Simulation summary

Calculations on TiRuSi in Cm (no spin) with r2SCAN meta-GGA yield a formation energy of -0.93 eV per atom.
With HSE06+D3, we obtain for LiHgI3 in Cmc21 a highest vibration at Γ, without the longitudinal shift, in HSE06 of 239 cm⁻¹, a scattering efficiency of the strongest Raman line above 50 cm⁻¹ in HSE06 of 1614.5 10⁻⁹ per cm and steradian, a share of the strongest Raman line in the spectrum's area, in HSE06 of 48 %, a scattering efficiency of all the Raman lines above 50 cm⁻¹, longitudinal ones aside, in HSE06 of 3379.7 10⁻⁹ per cm and steradian and a frequency of the strongest Raman line in HSE06 of 121 cm⁻¹.
Calculations on Al6C3N2 in R-3m (temperature: 300, grain: 20) with r2SCAN meta-GGA yield a lattice thermal conductivity along c at 300 K by the Boltzmann equation in r2SCAN of 22.33 W/(m K).
With r2SCAN+U, we obtain for WO2F in C2/c a density of 6.59 g/cm³ and an energy above competing phases of 60 meV/atom.
Calculations on popovite (Cu5O10As2) with the spin-polarised Bethe-Salpeter equation (on G0W0's levels from HSE06) yield an energy of the lowest d-d exciton by the Bethe-Salpeter equation of 1.02 eV.
Calculations on a ZrGe2(010) slab in Cmcm with r2SCAN meta-GGA yield a surface energy of 1.36 J/m².
With r2SCAN meta-GGA, we obtain for Ru4U2Y3 in I4/mmm a volume of 19.7 Å³ per atom.
With r2SCAN0, of the electrons alone, at long wavelengths, we obtain for CrBa2O5 in C2/m a birefringence of 0.047 and a refractive index of 1.794.
With r2SCAN meta-GGA, we obtain for an A15 GaMo3(221) slab in Pm-3n a surface energy of 3.04 J/m².
Experimentally, BaO (Fm-3m) has a static permittivity of 34 (298 K). Calculations on B8 BaO with r2SCAN0 yield a static dielectric constant of 20.5.
With strained cells' stresses (r2SCAN+rVV10), we obtain for Be2MgSe3 in Cc a longitudinal modulus, as AMSET was given it of 116 GPa.
Calculations on CdInSbS in R3m with r2SCAN+rVV10 (remark: without scattering by electrons) yield a lattice thermal conductivity along a at 300 K by the Boltzmann equation in r2SCAN of 7.14 W/(m K), a lattice thermal conductivity along b at 300 K by the Boltzmann equation in r2SCAN of 7.14 W/(m K), a lattice thermal conductivity along c at 300 K by the Boltzmann equation in r2SCAN of 6.39 W/(m K), a mean lattice thermal conductivity with one isotope of each element at 300 K by the Boltzmann equation in r2SCAN of 6.95 W/(m K) and a lattice thermal conductivity in its best direction at 300 K by the Boltzmann equation in r2SCAN of 7.14 W/(m K).
Calculations on α-Ga2O3 in R-3c with r2SCAN+U yield a share of the heat-carrying phonons' scattering that is by four-phonon collisions at 300 K by the Boltzmann equation in r2SCAN+U of 4.8 %.
Calculations on Sr6FeC2N7 in P21212 with Meep, on r2SCAN with the gap of HSE06 yield a wire-grid extinction ratio at 248 nm of 15.2 dB and a wire-grid transmittance at 248 nm of 55 %.
With r2SCAN+U, we obtain for BaMnTeO6 in P312 a density of 5.23 g/cm³ and an energy above competing phases of -70 meV/atom.
With phonons at Γ and the response to a field (r2SCAN+rVV10), we obtain for GeTe2 in P21/c (temperature: 900, bands: hse06, carriers: holes, doping: 19) a static permittivity, as AMSET was given it of 17.5 and a polar phonon's effective energy of 6 meV.
Calculations on Al4CoLa in Pmma with linear response in r2SCAN yield an electron-phonon coupling λ of 0.19.
Calculations on BiTa3O9 in P21/m with r2SCAN meta-GGA yield a formation energy of -2.78 eV per atom.
With linear response in r2SCAN, we obtain for GaDy4S2 in Cmcm an electron-phonon coupling λ of 0.46.
With HSE06 hybrid DFT, we obtain for Sc11Nb3O24 in P1 a net magnetic moment of 0.00 μB per atom.
With r2SCAN+rVV10, we obtain for MgAg2GeO4 in I-4 a formation energy of -1.51 eV per atom.
Calculations on Cu2CdGeTe3S in Cm with r2SCAN meta-GGA yield a lattice thermal conductivity in its best direction at 300 K by the Boltzmann equation in r2SCAN of 4.22 W/(m K).
Calculations on In5CaO8 in F-43m (temperature: 300) with PET-OMAD, anharmonic (SCPH), static frequency at 300 K, on a structure that the potential relaxed and DFT didn't yield a static frequency of the lowest optical mode at Γ at 300 K by SCPH in a learned potential of 81 cm⁻¹.
With r2SCAN meta-GGA, we obtain for AlCdSbTe in Pmm2 a bulk modulus of 46 GPa.